Calculated properties

| Crystal | Space group | Case | Method | Remark | Result |
|---|---|---|---|---|---|
| MgZnSe2 | R3m | -0.75% biaxial strain in the (0001) plane | PET-MAD-S 1.6 (machine-learned potential) | without LO-TO splitting | ω_max(Γ) 306 1/cm |
| WMo | Cmmm | +1% isotropic strain within the (010) plane | r²SCAN | - | density of electronic states g(E) within roughly 0.2 eV on either side of the Fermi level 0.485 states/eV per atom; average Fermi velocity 8.074 10⁵ m/s; strain energy per atom 4.591 meV atom⁻¹; mean in-plane normal stress in the tension-positive convention 4.663 GPa |
| Ca2HfRuO6 | P4/mmm | lattice parameters set to Sr2HfRuO6 values | GGA-PBE | - | mean nearest-neighbour (NN) spacing 2.168 angstrom; Ca-site bond length averaged over the 12 nearest neighbours 2.870 angstrom |
| YCr4Ni3O12 | Im-3 | - | PBE+U | - | length of lattice vector a 7.399 angstrom |